Computed values

A 2D slab of GdLaBr₆ (at the lattice parameters of GdYBr₆) was studied in r²SCAN, where its maximum atom-resolved spin moment equals 6.765 Bohr magnetons.
As measured, Ti0.5Si0.5O2 (alloy) has a static permittivity of 23 (sol-gel film calcined at 600 C, 0.5 kHz to 13 MHz, approximate). cubic TiSiO₄ (space group No. 216) (6 GPa) was studied in PBEsol, where its static relative permittivity equals 4.7.